Crystal	Symmetry	Method	Result
monoclinic YLiI₃	P2₁/m	r2SCAN+rVV10 shifted to the HSE06 gap	n (E ∥ b, λ = 589 nm) 1.85; refractive index n at 34° from [100] (λ = 589 nm) 1.96; principal index of refraction at λ = 589 nm with vibration direction 31° from c 2.20
C24H20CdN10O6	P-1	r2SCAN+rVV10 shifted to the HSE06 gap	refractive index n at 38° from [100] (λ = 589 nm) 1.54; principal index of refraction at λ = 589 nm with vibration direction 14° from c 1.84; refractive index n at 52° from [100] (λ = 589 nm) 2.74
trigonal Ru₂K₃RbO₈	P-3m1	r2SCAN shifted to the HSE06 gap	ordinary refractive index at 589 nm 1.89; n (E ∥ c, λ = 589 nm) 1.92
C15H18O2	P-1	r2SCAN+rVV10 shifted to the HSE06 gap	n(589 nm) at 30° from the b axis 1.56; refractive index n at 42° from [100] (λ = 589 nm) 1.85; principal index of refraction at λ = 589 nm with vibration direction 20° from c 1.91
gamma-disodium tetraborate	-	r2SCAN shifted to the HSE06 gap	refractive index n at 13° from [100] (λ = 589 nm) 1.53; n(589 nm) at 23° from the b axis 1.55; principal index of refraction at λ = 589 nm with vibration direction 40° from c 1.57
orthorhombic TiBa₃As₄	Pnma	r2SCAN+rVV10 shifted to the HSE06 gap	refractive index na at 589 nm 3.92; n (E ∥ b, λ = 589 nm) 3.78; n (E ∥ c, λ = 589 nm) 3.72
triclinic CrFeLi₂O₄	P-1	r2SCAN+U shifted to the HSE06 gap	RI (589 nm, ⊥ bc plane) 2.00; principal index of refraction at λ = 589 nm with vibration direction 28° from c 2.23; n(589 nm) at 39° from the b axis 2.24
monoclinic TmHo₂K₃Se₆	C2/m	r2SCAN+rVV10 shifted to the HSE06 gap	refractive index n for 589 nm light polarised normal to (001) 2.30; refractive index na at 589 nm 2.46; n (E ∥ b, λ = 589 nm) 2.46
Cs2RbOCl	Cmcm	r2SCAN+rVV10 shifted to the HSE06 gap	refractive index na at 589 nm 1.82; n (E ∥ b, λ = 589 nm) 1.81; n (E ∥ c, λ = 589 nm) 1.75
orthorhombic CoSr₂TlO₅	Cmc2₁	r2SCAN+U shifted to the HSE06 gap	refractive index na at 589 nm 2.29; n (E ∥ b, λ = 589 nm) 2.36; n (E ∥ c, λ = 589 nm) 2.25
monoclinic PuAgBr₆	C2/m	r2SCAN+rVV10 shifted to the HSE06 gap	principal index of refraction at λ = 589 nm with vibration direction 55° from c 0.87; refractive index n at 31° from [100] (λ = 589 nm) 2.58; n (E ∥ b, λ = 589 nm) 2.79
CaMgVF6	P-31c	r2SCAN+U shifted to the HSE06 gap	ordinary refractive index at 589 nm 1.46; n (E ∥ c, λ = 589 nm) 1.45